Calculated properties

PBE0@PBE run on trigonal PbSi5C6 (P3m1) finished: calculated band gap = 1.74 eV
EAM (force field) run on tetragonal Co2PtNi9 (P4/mmm) finished: shear modulus (Hill average) = 76.33 GPa, Young's modulus (Hill average) = 201.9 GPa, elastic constant C11 = 248.0 GPa, elastic constant C12 = 162.0 GPa, elastic constant C13 = 161.5 GPa, elastic constant C33 = 240.6 GPa